InGaZnO₄ quenched into the amorphous state at 270 K ps⁻¹, Zn atom (bonded to 3 O; 2.72 Å from the defect) at interstitial H (charge +1; as a hydroxyl; nearest metals Ga at 2.3 Å, Zn at 2.5 Å, Zn at 2.7 Å, In at 2.8 Å and In at 3.5 Å) / LAK on r2SCAN geometries (remark: such values missed their lab check; a learned potential made the glass; includes a lasting rearrangement of the glass) / quadrupole coupling C_Q of ⁶⁷Zn 49.8 MHz